formula; symmetry; system; functional; remark; net magnetic moment μ [μB per atom]
K₂MgMnF₆; No. 12; -; HSE06 hybrid DFT; -; 0.50
Sr2Mn2O5; Pbam; +0.75% biaxial strain in the (010) plane; DFT (PBEsol); not the ground state; 0.89
LaTiAl₂O₆; No. 123; -; DFT (PBEsol); -; 0.10
Fe3Ga; Fm-3m; on the lattice of Fe3Si; r2SCAN meta-GGA; -; 1.67
FePd₂Pt; No. 47; uniaxial strain ε = -1.6% along [010]; DFT (PBEsol); -; 0.99
PtCoNi2B2; Fmm2; -; DFT (PBEsol); -; 0.15
KBi₅V₄O₁₈; No. 8; -; r2SCAN meta-GGA; -; 0.00
V2Fe21P6; Fm-3m; -; DFT (PBE); -; 1.16
MnBr₂ (manganous bromide); No. 164; -; LDA (VWN); not the ground state; 1.67
CoAg₂Cu; No. 25; ε_biax = +1.5% in the (001) plane; DFT (PBEsol); -; 0.40
VSnSe₄; No. 164; constrained to the TaSnSe₄ lattice; r2SCAN+rVV10; -; 0.17
Ba₃IrMn₂O₉; No. 160; -; DFT (PBE); -; 0.07
Co₇GeSi; No. 156; -; WC; -; 0.97
Cd₄Mn₂Se₃Te₃; No. 6; (001) in-plane biaxial strain of -3.6%, no out-of-plane cell relaxation; DFT (PBE); -; 0.83
KNa4MnO4; Pmn21; -; r2SCAN meta-GGA; -; 0.40
Sr₂ZrFeO₆; No. 225; -; DFT (PBEsol); -; 0.20